formula; symmetry; functional; result
orthorhombic ZnAlF5·2H2O; Imma; r2SCAN; "one-dimensional rms displacement of Zn atoms at 298 K 0.091 Å; one-dimensional rms displacement of Al atoms at 298 K 0.075 Å; one-dimensional rms displacement of O atoms at 298 K 0.160 Å; one-dimensional rms displacement of H atoms at 298 K 0.183 Å; one-dimensional rms displacement of F atoms at 298 K 0.108 Å"
orthorhombic Sc3As2S; Immm; r2SCAN; "one-dimensional rms displacement of Sc atoms at 298 K 0.080 Å; one-dimensional rms displacement of As atoms at 298 K 0.070 Å; one-dimensional rms displacement of S atoms at 298 K 0.076 Å"
LaFeSi; P4/nmm; r2SCAN; "one-dimensional rms displacement of La atoms at 298 K 0.092 Å; one-dimensional rms displacement of Fe atoms at 298 K 0.100 Å; one-dimensional rms displacement of Si atoms at 298 K 0.096 Å"
orthorhombic NdPS; Pnma; r2SCAN; "one-dimensional rms displacement of Nd atoms at 298 K 0.075 Å; one-dimensional rms displacement of P atoms at 298 K 0.085 Å; one-dimensional rms displacement of S atoms at 298 K 0.079 Å"
BiGeSbO6; P-31c; r2SCAN; "one-dimensional rms displacement of Bi atoms at 298 K 0.077 Å; one-dimensional rms displacement of Ge atoms at 298 K 0.062 Å; one-dimensional rms displacement of Sb atoms at 298 K 0.059 Å; one-dimensional rms displacement of O atoms at 298 K 0.080 Å"
M-YTaO4; C2/c; r2SCAN; "one-dimensional rms displacement of Y atoms at 298 K 0.063 Å; one-dimensional rms displacement of Ta atoms at 298 K 0.057 Å; one-dimensional rms displacement of O atoms at 298 K 0.077 Å"
rhombohedral manganese indium tantalum oxide (Mn2InTaO6); R3; r2SCAN+U; "one-dimensional rms displacement of Mn atoms at 298 K 0.083 Å; one-dimensional rms displacement of In atoms at 298 K 0.065 Å; one-dimensional rms displacement of Ta atoms at 298 K 0.059 Å; one-dimensional rms displacement of O atoms at 298 K 0.081 Å"
tetragonal magnesium molybdenum oxide (Mg2MoO4); P4122; r2SCAN+U; "one-dimensional rms displacement of Mg atoms at 298 K 0.072 Å; one-dimensional rms displacement of Mo atoms at 298 K 0.060 Å; one-dimensional rms displacement of O atoms at 298 K 0.073 Å"
tetragonal YbCu4Al8 intermetallic; I4/mmm; r2SCAN; "one-dimensional rms displacement of Yb atoms at 298 K 0.071 Å; one-dimensional rms displacement of Cu atoms at 298 K 0.083 Å; one-dimensional rms displacement of Al atoms at 298 K 0.079 Å"
hexagonal praseodymium bromide (PrBr3); P63/m; r2SCAN+rVV10; "one-dimensional rms displacement of Pr atoms at 298 K 0.101 Å; one-dimensional rms displacement of Br atoms at 298 K 0.111 Å"
SiO2; I-42d; r2SCAN; "one-dimensional rms displacement of Si atoms at 298 K 0.082 Å; one-dimensional rms displacement of O atoms at 298 K 0.113 Å"
tetragonal BeCu2SiS4; I-42m; r2SCAN; "one-dimensional rms displacement of Cu atoms at 298 K 0.110 Å; one-dimensional rms displacement of Be atoms at 298 K 0.097 Å; one-dimensional rms displacement of Si atoms at 298 K 0.078 Å; one-dimensional rms displacement of S atoms at 298 K 0.082 Å"
rhombohedral strontium magnesium platinum oxide (Sr2MgPtO6); R-3; r2SCAN; "one-dimensional rms displacement of Sr atoms at 298 K 0.091 Å; one-dimensional rms displacement of Mg atoms at 298 K 0.071 Å; one-dimensional rms displacement of Pt atoms at 298 K 0.056 Å; one-dimensional rms displacement of O atoms at 298 K 0.103 Å"
tetragonal Ta5Ga3 intermetallic; I4/mcm; r2SCAN; "one-dimensional rms displacement of Ta atoms at 298 K 0.062 Å; one-dimensional rms displacement of Ga atoms at 298 K 0.068 Å"
orthorhombic In3O2F5; Pnma; r2SCAN; "one-dimensional rms displacement of In atoms at 298 K 0.068 Å; one-dimensional rms displacement of O atoms at 298 K 0.075 Å; one-dimensional rms displacement of F atoms at 298 K 0.097 Å"
rhombohedral GaLiGeO4; R-3; r2SCAN; "one-dimensional rms displacement of Li atoms at 298 K 0.107 Å; one-dimensional rms displacement of Ga atoms at 298 K 0.080 Å; one-dimensional rms displacement of Ge atoms at 298 K 0.075 Å; one-dimensional rms displacement of O atoms at 298 K 0.098 Å"
orthorhombic lanthanum tungsten oxide (La2WO6); P212121; r2SCAN; "one-dimensional rms displacement of La atoms at 298 K 0.077 Å; one-dimensional rms displacement of W atoms at 298 K 0.067 Å; one-dimensional rms displacement of O atoms at 298 K 0.096 Å"
rhombohedral calcium chromium fluoride (CaCrF6); R-3; r2SCAN+U; "one-dimensional rms displacement of Ca atoms at 298 K 0.135 Å; one-dimensional rms displacement of Cr atoms at 298 K 0.118 Å; one-dimensional rms displacement of F atoms at 298 K 0.164 Å"
orthorhombic BaSrSn intermetallic; Pnma; r2SCAN; "one-dimensional rms displacement of Ba atoms at 298 K 0.161 Å; one-dimensional rms displacement of Sr atoms at 298 K 0.165 Å; one-dimensional rms displacement of Sn atoms at 298 K 0.150 Å"
orthorhombic barium yttrium magnesium oxide (BaY2MgO5); Immm; r2SCAN; "one-dimensional rms displacement of Ba atoms at 298 K 0.091 Å; one-dimensional rms displacement of Y atoms at 298 K 0.062 Å; one-dimensional rms displacement of Mg atoms at 298 K 0.078 Å; one-dimensional rms displacement of O atoms at 298 K 0.085 Å"
hexagonal titanium chromium arsenide (TiCrAs); P-62m; r2SCAN; "one-dimensional rms displacement of Ti atoms at 298 K 0.073 Å; one-dimensional rms displacement of Cr atoms at 298 K 0.075 Å; one-dimensional rms displacement of As atoms at 298 K 0.070 Å"
trigonal calcium scandium iridium oxide (CaScIrO6); P-31c; r2SCAN; "one-dimensional rms displacement of Ca atoms at 298 K 0.089 Å; one-dimensional rms displacement of Sc atoms at 298 K 0.088 Å; one-dimensional rms displacement of Ir atoms at 298 K 0.071 Å; one-dimensional rms displacement of O atoms at 298 K 0.095 Å"
tetragonal MgGeP2; P-4m2; r2SCAN; "one-dimensional rms displacement of Mg atoms at 298 K 0.104 Å; one-dimensional rms displacement of Ge atoms at 298 K 0.088 Å; one-dimensional rms displacement of P atoms at 298 K 0.092 Å"
PrCuS2; P21/c; r2SCAN; "one-dimensional rms displacement of Pr atoms at 298 K 0.083 Å; one-dimensional rms displacement of Cu atoms at 298 K 0.128 Å; one-dimensional rms displacement of S atoms at 298 K 0.086 Å"
tetragonal ordered In0.5Ga0.5N; I-42d; r2SCAN; "one-dimensional rms displacement of In atoms at 298 K 0.068 Å; one-dimensional rms displacement of Ga atoms at 298 K 0.063 Å; one-dimensional rms displacement of N atoms at 298 K 0.069 Å"
Ba4MnGa2S6F4; Cmce; r2SCAN; "one-dimensional rms displacement of Ba atoms at 298 K 0.098 Å; one-dimensional rms displacement of Mn atoms at 298 K 0.116 Å; one-dimensional rms displacement of Ga atoms at 298 K 0.094 Å; one-dimensional rms displacement of S atoms at 298 K 0.106 Å; one-dimensional rms displacement of F atoms at 298 K 0.113 Å"
cubic Na3Bi intermetallic; Fm-3m; r2SCAN+rVV10; "one-dimensional rms displacement of Na atoms at 298 K 0.215 Å; one-dimensional rms displacement of Bi atoms at 298 K 0.146 Å"
cubic LaAuSn intermetallic; F-43m; r2SCAN; "one-dimensional rms displacement of La atoms at 298 K 0.089 Å; one-dimensional rms displacement of Au atoms at 298 K 0.108 Å; one-dimensional rms displacement of Sn atoms at 298 K 0.090 Å"
BaMn2(P2O7)2; P-1; r2SCAN+U; "one-dimensional rms displacement of Ba atoms at 298 K 0.107 Å; one-dimensional rms displacement of Mn atoms at 298 K 0.073 Å; one-dimensional rms displacement of P atoms at 298 K 0.073 Å; one-dimensional rms displacement of O atoms at 298 K 0.095 Å"
monoclinic neodymium copper oxide (Nd4Cu2O7); C2/m; r2SCAN; "one-dimensional rms displacement of Nd atoms at 298 K 0.072 Å; one-dimensional rms displacement of Cu atoms at 298 K 0.097 Å; one-dimensional rms displacement of O atoms at 298 K 0.092 Å"
rhombohedral CuGeAsS; R3m; r2SCAN; "one-dimensional rms displacement of Cu atoms at 298 K 0.118 Å; one-dimensional rms displacement of Ge atoms at 298 K 0.092 Å; one-dimensional rms displacement of As atoms at 298 K 0.091 Å; one-dimensional rms displacement of S atoms at 298 K 0.098 Å"
monoclinic Bi2OF4; C2/c; r2SCAN+rVV10; "one-dimensional rms displacement of Bi atoms at 298 K 0.089 Å; one-dimensional rms displacement of O atoms at 298 K 0.089 Å; one-dimensional rms displacement of F atoms at 298 K 0.122 Å"